Calculated properties

* LiAlV2S6 (C2), (20-1) surface: r2SCAN+rVV10 (remark: perhaps lowered by a distortion) surface energy 0.28 J/m2